Relaxed structures from a DFT study of CH3O adsorbed on Ru(10-15) precovered with 8.9 O per nm²

They can include metastable forms and reference structures, such as a clean host or a free molecule. Learned potentials proposed many of the starting structures, and made any amorphous part.

A slab (CH3O13Ru80), relaxed in rev-vdW-DF2 with the first 40 atoms held:
97
Lattice="12.5651 0 0 -1.1695 10.7792 0 0 0 25" pbc="T T F"
Ru 6.883 0.747 6
Ru 6.591 3.442 6
Ru 6.299 6.136 6
Ru 6.006 8.831 6
Ru 0.308 0.034 6.134
Ru 0.016 2.728 6.134
Ru -0.276 5.423 6.134
Ru -0.569 8.118 6.134
Ru 4.544 1.856 6.803
Ru 4.252 4.551 6.803
Ru 3.96 7.246 6.803
Ru 3.667 9.941 6.803
Ru 10.535 1.143 6.937
Ru 10.242 3.838 6.937
Ru 9.95 6.533 6.937
Ru 9.657 9.227 6.937
Ru 2.498 0.271 7.607
Ru 2.205 2.966 7.607
Ru 1.913 5.661 7.607
Ru 1.621 8.355 7.607
Ru 8.196 2.252 7.741
Ru 7.903 4.947 7.741
Ru 7.611 7.642 7.741
Ru 7.318 10.337 7.741
Ru 0.159 1.381 8.411
Ru -0.134 4.075 8.411
Ru -0.426 6.77 8.411
Ru -0.718 9.465 8.411
Ru 6.149 0.667 8.544
Ru 5.857 3.362 8.544
Ru 5.564 6.057 8.544
Ru 5.272 8.752 8.544
Ru 10.385 2.49 9.214
Ru 10.092 5.185 9.214
Ru 9.8 7.88 9.214
Ru 9.508 10.574 9.214
Ru 3.81 1.777 9.348
Ru 3.518 4.471 9.348
Ru 3.225 7.166 9.348
Ru 2.933 9.861 9.348
Ru 8.373 0.9 10.022
Ru 8.074 3.603 10.015
Ru 7.758 6.302 10.003
Ru 7.449 8.982 9.987
Ru 1.451 2.887 10.1
Ru 1.174 5.568 10.144
Ru 0.875 8.284 10.115
Ru 1.765 0.182 10.151
Ru 5.971 2.015 10.793
Ru 5.671 4.71 10.817
Ru 5.381 7.408 10.841
Ru 5.085 10.087 10.813
Ru 11.953 1.283 10.941
Ru 11.649 4.006 10.927
Ru 11.408 6.699 10.929
Ru 11.127 9.38 10.905
Ru 3.95 0.422 11.614
Ru 3.686 3.139 11.647
Ru 3.377 5.809 11.593
Ru 3.1 8.518 11.648
Ru 9.381 5.092 11.741
Ru 8.81 10.509 11.746
Ru 9.602 2.406 11.843
Ru 9.109 7.792 11.801
Ru 1.552 1.526 12.353
Ru 1.214 4.3 12.385
Ru 0.991 6.812 12.383
Ru 7.585 0.902 12.486
Ru 7.312 3.442 12.478
Ru 6.942 6.176 12.506
Ru 6.658 8.937 12.507
Ru 0.644 9.712 12.463
Ru 12.165 0.101 13.214
O 8.76 6.324 13.203
Ru 11.335 7.979 13.182
O 8.497 9.16 13.199
Ru 5.311 1.907 13.348
Ru 11.804 2.633 13.274
O 2.44 3.025 13.266
Ru 11.601 5.34 13.277
O 1.903 8.335 13.255
Ru 5.088 4.617 13.376
Ru 4.804 7.321 13.373
Ru 4.502 10.066 13.376
O 8.578 2.293 13.601
O -0.426 9.488 14.185
O 11.747 1.218 14.643
O 11.497 4.004 14.599
O 5.29 0.571 14.726
O 4.981 3.247 14.687
O 4.833 5.964 14.715
O 4.547 8.672 14.693
O 11.231 6.749 14.768
H 0.465 7.053 15.798
C -0.597 6.834 15.995
H 11.869 5.867 16.509
H 11.528 7.637 16.602

A slab (CH3O13Ru80), relaxed in rev-vdW-DF2 with the first 40 atoms held:
97
Lattice="12.5651 0 0 -1.1695 10.7792 0 0 0 25" pbc="T T F"
Ru 6.883 0.747 6
Ru 6.591 3.442 6
Ru 6.299 6.136 6
Ru 6.006 8.831 6
Ru 0.308 0.034 6.134
Ru 0.016 2.728 6.134
Ru -0.276 5.423 6.134
Ru -0.569 8.118 6.134
Ru 4.544 1.856 6.803
Ru 4.252 4.551 6.803
Ru 3.96 7.246 6.803
Ru 3.667 9.941 6.803
Ru 10.535 1.143 6.937
Ru 10.242 3.838 6.937
Ru 9.95 6.533 6.937
Ru 9.657 9.227 6.937
Ru 2.498 0.271 7.607
Ru 2.205 2.966 7.607
Ru 1.913 5.661 7.607
Ru 1.621 8.355 7.607
Ru 8.196 2.252 7.741
Ru 7.903 4.947 7.741
Ru 7.611 7.642 7.741
Ru 7.318 10.337 7.741
Ru 0.159 1.381 8.411
Ru -0.134 4.075 8.411
Ru -0.426 6.77 8.411
Ru -0.718 9.465 8.411
Ru 6.149 0.667 8.544
Ru 5.857 3.362 8.544
Ru 5.564 6.057 8.544
Ru 5.272 8.752 8.544
Ru 10.385 2.49 9.214
Ru 10.092 5.185 9.214
Ru 9.8 7.88 9.214
Ru 9.508 10.574 9.214
Ru 3.81 1.777 9.348
Ru 3.518 4.471 9.348
Ru 3.225 7.166 9.348
Ru 2.933 9.861 9.348
Ru 8.343 0.912 10
Ru 8.054 3.594 9.997
Ru 7.769 6.292 10.011
Ru 7.46 8.993 9.999
Ru 1.786 0.179 10.149
Ru 1.487 2.895 10.133
Ru 1.187 5.57 10.1
Ru 0.875 8.283 10.091
Ru 5.97 2.013 10.807
Ru 5.68 4.706 10.807
Ru 5.379 7.405 10.818
Ru 5.091 10.093 10.815
Ru 11.972 1.306 10.93
Ru 11.686 3.993 10.921
Ru 11.399 6.685 10.946
Ru 11.092 9.396 10.931
Ru 3.941 0.445 11.608
Ru 3.63 3.123 11.61
Ru 3.364 5.786 11.592
Ru 3.11 8.519 11.631
Ru 9.712 2.417 11.839
Ru 9.391 5.116 11.818
Ru 9.086 7.791 11.812
Ru 8.822 10.51 11.828
Ru 1.043 6.9 12.303
Ru 1.686 1.532 12.352
Ru 1.342 4.301 12.35
Ru 0.727 9.62 12.429
Ru 7.511 0.821 12.497
Ru 7.219 3.51 12.5
Ru 6.909 6.2 12.506
Ru 6.628 8.901 12.511
O 9.326 1.016 13.245
Ru 11.998 2.662 13.179
O 9.049 3.717 13.233
Ru 11.665 5.429 13.179
O 8.72 6.397 13.234
Ru 11.329 7.965 13.192
O 8.458 9.096 13.223
Ru 11.071 10.771 13.173
O 1.998 8.326 13.285
Ru 5.314 1.947 13.361
Ru 5.018 4.622 13.362
Ru 4.773 7.304 13.37
Ru 4.48 10.068 13.373
O 0.714 1.438 14.096
O 0.361 4.188 14.103
O -0.357 9.467 14.145
O 5.375 0.601 14.729
O 5.002 3.271 14.712
O 4.733 5.955 14.718
O 4.536 8.676 14.686
O 11.376 6.668 14.791
H 0.787 6.911 15.474
C -0.236 6.781 15.862
H -0.29 5.863 16.463
H -0.512 7.653 16.471

A slab (CH3O13Ru80), relaxed in rev-vdW-DF2 with the first 40 atoms held:
97
Lattice="12.5651 0 0 -1.1695 10.7792 0 0 0 25" pbc="T T F"
Ru 6.883 0.747 6
Ru 6.591 3.442 6
Ru 6.299 6.136 6
Ru 6.006 8.831 6
Ru 0.308 0.034 6.134
Ru 0.016 2.728 6.134
Ru -0.276 5.423 6.134
Ru -0.569 8.118 6.134
Ru 4.544 1.856 6.803
Ru 4.252 4.551 6.803
Ru 3.96 7.246 6.803
Ru 3.667 9.941 6.803
Ru 10.535 1.143 6.937
Ru 10.242 3.838 6.937
Ru 9.95 6.533 6.937
Ru 9.657 9.227 6.937
Ru 2.498 0.271 7.607
Ru 2.205 2.966 7.607
Ru 1.913 5.661 7.607
Ru 1.621 8.355 7.607
Ru 8.196 2.252 7.741
Ru 7.903 4.947 7.741
Ru 7.611 7.642 7.741
Ru 7.318 10.337 7.741
Ru 0.159 1.381 8.411
Ru -0.134 4.075 8.411
Ru -0.426 6.77 8.411
Ru -0.718 9.465 8.411
Ru 6.149 0.667 8.544
Ru 5.857 3.362 8.544
Ru 5.564 6.057 8.544
Ru 5.272 8.752 8.544
Ru 10.385 2.49 9.214
Ru 10.092 5.185 9.214
Ru 9.8 7.88 9.214
Ru 9.508 10.574 9.214
Ru 3.81 1.777 9.348
Ru 3.518 4.471 9.348
Ru 3.225 7.166 9.348
Ru 2.933 9.861 9.348
Ru 8.37 0.901 10.043
Ru 8.067 3.601 10.014
Ru 7.756 6.302 9.995
Ru 7.449 8.98 9.99
Ru 1.456 2.888 10.104
Ru 1.176 5.567 10.139
Ru 0.885 8.285 10.123
Ru 1.769 0.184 10.155
Ru 5.965 2.008 10.825
Ru 5.68 4.723 10.809
Ru 5.404 7.405 10.834
Ru 5.078 10.083 10.817
Ru 11.957 1.287 10.938
Ru 11.651 4.012 10.923
Ru 11.41 6.697 10.927
Ru 11.13 9.38 10.903
Ru 3.958 0.419 11.615
Ru 3.672 3.129 11.645
Ru 3.38 5.798 11.642
Ru 9.383 5.096 11.736
Ru 3.081 8.53 11.653
Ru 8.826 10.507 11.741
Ru 9.594 2.412 11.837
Ru 9.114 7.783 11.793
Ru 1.549 1.524 12.355
Ru 1.212 4.295 12.386
Ru 0.983 6.807 12.381
Ru 7.321 3.447 12.468
Ru 6.934 6.192 12.537
Ru 6.725 8.917 12.541
Ru 0.643 9.717 12.468
Ru 7.639 0.93 12.567
Ru 12.167 0.102 13.212
O 8.78 6.317 13.21
Ru 11.337 7.977 13.181
O 8.616 9.14 13.192
Ru 11.807 2.629 13.27
O 2.435 3.019 13.276
Ru 5.068 4.681 13.312
Ru 11.599 5.34 13.272
Ru 4.759 7.247 13.306
O 1.879 8.334 13.254
Ru 5.255 1.889 13.374
Ru 4.4 10.044 13.45
O 8.613 2.386 13.614
O 6.288 10.275 13.945
O -0.428 9.49 14.19
O 11.771 1.225 14.648
O 4.941 3.43 14.621
O 11.471 4 14.588
O 4.297 8.402 14.622
O 4.926 0.584 14.685
O 11.264 6.749 14.775
H 0.532 7.059 15.743
C -0.522 6.833 15.973
H -0.597 5.864 16.488
H 11.622 7.632 16.6

A slab (CH3O13Ru80), relaxed in rev-vdW-DF2 with the first 40 atoms held:
97
Lattice="12.5651 0 0 -1.1695 10.7792 0 0 0 25" pbc="T T F"
Ru 6.883 0.747 6
Ru 6.591 3.442 6
Ru 6.299 6.136 6
Ru 6.006 8.831 6
Ru 0.308 0.034 6.134
Ru 0.016 2.728 6.134
Ru -0.276 5.423 6.134
Ru -0.569 8.118 6.134
Ru 4.544 1.856 6.803
Ru 4.252 4.551 6.803
Ru 3.96 7.246 6.803
Ru 3.667 9.941 6.803
Ru 10.535 1.143 6.937
Ru 10.242 3.838 6.937
Ru 9.95 6.533 6.937
Ru 9.657 9.227 6.937
Ru 2.498 0.271 7.607
Ru 2.205 2.966 7.607
Ru 1.913 5.661 7.607
Ru 1.621 8.355 7.607
Ru 8.196 2.252 7.741
Ru 7.903 4.947 7.741
Ru 7.611 7.642 7.741
Ru 7.318 10.337 7.741
Ru 0.159 1.381 8.411
Ru -0.134 4.075 8.411
Ru -0.426 6.77 8.411
Ru -0.718 9.465 8.411
Ru 6.149 0.667 8.544
Ru 5.857 3.362 8.544
Ru 5.564 6.057 8.544
Ru 5.272 8.752 8.544
Ru 10.385 2.49 9.214
Ru 10.092 5.185 9.214
Ru 9.8 7.88 9.214
Ru 9.508 10.574 9.214
Ru 3.81 1.777 9.348
Ru 3.518 4.471 9.348
Ru 3.225 7.166 9.348
Ru 2.933 9.861 9.348
Ru 8.362 0.897 10.005
Ru 8.068 3.606 9.999
Ru 7.753 6.296 10.005
Ru 7.459 8.985 9.983
Ru 1.755 0.192 10.119
Ru 1.168 5.571 10.102
Ru 0.893 8.297 10.134
Ru 1.493 2.899 10.184
Ru 5.973 2.009 10.792
Ru 5.673 4.714 10.807
Ru 5.387 7.399 10.835
Ru 5.089 10.091 10.808
Ru 11.944 1.293 10.932
Ru 11.65 3.987 10.914
Ru 11.409 6.694 10.927
Ru 11.115 9.379 10.918
Ru 3.99 0.428 11.63
Ru 3.662 3.132 11.627
Ru 3.4 5.816 11.645
Ru 3.083 8.526 11.605
Ru 9.374 5.09 11.745
Ru 9.612 2.406 11.832
Ru 9.094 7.798 11.801
Ru 8.796 10.502 11.761
Ru 1.023 6.971 12.339
Ru 1.569 1.583 12.444
Ru 1.263 4.226 12.443
Ru 7.599 0.899 12.472
Ru 7.313 3.436 12.475
Ru 6.934 6.175 12.514
Ru 6.668 8.934 12.492
Ru 0.707 9.524 12.454
O 2.855 0.286 13.244
Ru 11.846 2.638 13.169
Ru 11.544 5.417 13.179
O 8.754 6.333 13.199
Ru 11.345 7.96 13.169
O 8.493 9.158 13.227
Ru 10.991 10.764 13.191
O 2.246 5.76 13.289
Ru 5.327 1.973 13.352
Ru 5.098 4.596 13.375
Ru 4.805 7.367 13.375
Ru 4.519 10.05 13.374
O 8.588 2.296 13.599
O 0.147 4.145 14.148
O 0.49 1.447 14.187
O -0.403 9.464 14.171
O 5.347 0.595 14.693
O 5.06 3.279 14.742
O 4.852 5.981 14.685
O 4.575 8.691 14.728
O 11.259 6.684 14.774
H 0.634 6.803 15.576
C -0.418 6.775 15.901
H -0.584 5.894 16.536
H -0.661 7.693 16.454

A slab (O12Ru80), relaxed in rev-vdW-DF2 with the first 40 atoms held:
92
Lattice="12.5651 0 0 -1.1695 10.7792 0 0 0 25" pbc="T T F"
Ru 6.883 0.747 6
Ru 6.591 3.442 6
Ru 6.299 6.136 6
Ru 6.006 8.831 6
Ru 0.308 0.034 6.134
Ru 0.016 2.728 6.134
Ru -0.276 5.423 6.134
Ru -0.569 8.118 6.134
Ru 4.544 1.856 6.803
Ru 4.252 4.551 6.803
Ru 3.96 7.246 6.803
Ru 3.667 9.941 6.803
Ru 10.535 1.143 6.937
Ru 10.242 3.838 6.937
Ru 9.95 6.533 6.937
Ru 9.657 9.227 6.937
Ru 2.498 0.271 7.607
Ru 2.205 2.966 7.607
Ru 1.913 5.661 7.607
Ru 1.621 8.355 7.607
Ru 8.196 2.252 7.741
Ru 7.903 4.947 7.741
Ru 7.611 7.642 7.741
Ru 7.318 10.337 7.741
Ru 0.159 1.381 8.411
Ru -0.134 4.075 8.411
Ru -0.426 6.77 8.411
Ru -0.718 9.465 8.411
Ru 6.149 0.667 8.544
Ru 5.857 3.362 8.544
Ru 5.564 6.057 8.544
Ru 5.272 8.752 8.544
Ru 10.385 2.49 9.214
Ru 10.092 5.185 9.214
Ru 9.8 7.88 9.214
Ru 9.508 10.574 9.214
Ru 3.81 1.777 9.348
Ru 3.518 4.471 9.348
Ru 3.225 7.166 9.348
Ru 2.933 9.861 9.348
Ru 8.346 0.912 10
Ru 8.054 3.595 9.998
Ru 7.764 6.291 10.009
Ru 7.46 8.993 10.001
Ru 1.787 0.181 10.147
Ru 1.489 2.893 10.133
Ru 1.192 5.572 10.108
Ru 0.877 8.282 10.096
Ru 5.972 2.013 10.806
Ru 5.68 4.704 10.808
Ru 5.382 7.407 10.816
Ru 5.089 10.093 10.816
Ru 11.98 1.307 10.93
Ru 11.68 4 10.923
Ru 11.394 6.681 10.932
Ru 11.092 9.386 10.94
Ru 3.941 0.447 11.608
Ru 3.63 3.122 11.613
Ru 3.37 5.787 11.591
Ru 3.113 8.519 11.623
Ru 9.707 2.418 11.836
Ru 9.382 5.118 11.817
Ru 9.079 7.786 11.811
Ru 8.817 10.509 11.824
Ru 1.366 4.292 12.345
Ru 1.025 6.887 12.32
Ru 1.682 1.53 12.354
Ru 0.736 9.633 12.426
Ru 7.509 0.821 12.497
Ru 7.22 3.507 12.5
Ru 6.917 6.201 12.502
Ru 6.627 8.903 12.512
Ru 11.651 5.431 13.139
Ru 12.238 0.013 13.168
O 9.326 1.016 13.24
Ru 12.003 2.646 13.172
O 9.052 3.717 13.233
O 8.73 6.399 13.248
Ru 11.317 7.957 13.157
O 8.461 9.094 13.221
O 1.985 8.318 13.264
Ru 5.313 1.949 13.36
Ru 5.022 4.623 13.363
Ru 4.775 7.302 13.368
Ru 4.479 10.067 13.371
O 0.732 1.44 14.114
O 0.337 4.235 14.071
O -0.387 9.416 14.117
O 5.368 0.599 14.725
O 5.007 3.271 14.711
O 4.753 5.957 14.718
O 4.532 8.674 14.682
